tetragonal N2 O1 Ti2 (space group I4/mmm) / vdW-DF3-opt1 / shear modulus (Hill average): 40.82 GPa / Young's modulus (Hill average): 113.8 GPa / elastic constant C11: 214.6 GPa / elastic constant C12: 189.8 GPa / elastic constant C13: 136.6 GPa
orthorhombic Cd1 Hg2 S3 Te1 Zn1 (space group Amm2), [010]–[001] shear strain: +4.5% / LDA / energy relative to the unstrained cell: 4.631 meV/atom / shear stress: 1.307 GPa
hexagonal C2 Hf4 Se1 Sn1 (space group P-6m2) / GGA-PBEsol / volume: 16 Å³ per atom
AgInSeTe (space group Cc) / GGA-PBEsol / shear modulus (Hill average): 14.19 GPa / Young's modulus (Hill average): 38.79 GPa / highest zone-centre vibration of the computed cell: 196.2 cm⁻¹ / Poisson's ratio (Hill average): 0.367 / longitudinal speed of sound in a polycrystal: 3.373 km/s / transverse speed of sound in a polycrystal: 1.546 km/s